1. Cu with native oxide, represented by Cu$_2$O(100) bearing 5.6 bridging OH/nm², compared to a-SiO$_2$ bearing 4.1 OH/nm², initial uptake of (ethylcyclopentadienyl)(pyrrolyl)ruthenium with no inhibitor, partial pressure of the precursor: 10 Pa: transition-state theory on rev-vdW-DF2//r²SCAN+rVV10 (no better than guessing on published processes) (remark: this method missed its lab check on sticking probabilities; first steps on ideal surfaces, not a film's selectivity; one patch of a glass that a learned potential made; the slab has a lower form; this approach missed its lab check on selectivity; uptake on SiO2 is rough; uptake on oxidised Cu may be too high) log₁₀ of the uptake selectivity ratio, oxidized Cu over SiO$_2$, at 250 °C -3.6, log₁₀ of the uptake selectivity ratio, oxidized Cu over SiO$_2$, at 350 °C -3.8